At the mBJ level, YAl2GaN4 [Cmmm] (+4.5% biaxial strain in the (010) plane, other dimensions held) shows a theoretical band gap of 2.1 eV. According to Stillinger-Weber (force field), ZnCd6STe6 [Cm] (biaxially strained by +1% in the (100) plane) has a volume of 32 Å³ per atom. According to PBE, SnHf3O8 [Cmmm] has a volume of 13 Å³ per atom. According to PBEsol, a 2D sheet of InAsS4 (biaxial strain ε∥ = +1%) (remark: doubtful: the average over energy may be far from the value at the Fermi level itself, and can even change the other way) has a density of states within about 0.2 eV of the Fermi level of 0.411 states/eV per atom.